Cs2AgAlCl6 (Fm-3m) was studied in optB88-vdW, where its min. optical phonon freq. at Γ (imag. as negative) equals 58.46 1/cm. In experiments on Mg0.5Zn0.5O (alloy), the band gap is 4.5 eV (film). Within GGA-PBE, ordered Mg<sub>0.5</sub>Zn<sub>0.5</sub>O (Pmn2<sub>1</sub>, no. 31) (+1% equibiaxial strain in (001), other strain components zero) is found to have a theoretical bandgap of 1.8 eV. Within HSE06@PBE, ordered Ge<sub>0.25</sub>Si<sub>0.75</sub>O<sub>2</sub> (P-4m2, no. 115) is found to have a theoretical bandgap of 6.8 eV. Within MACE-MPA-0 (machine-learned potential), HfZr2TiO8 (Pmm2) is found to have an average volume per atom of 11 Å3/atom.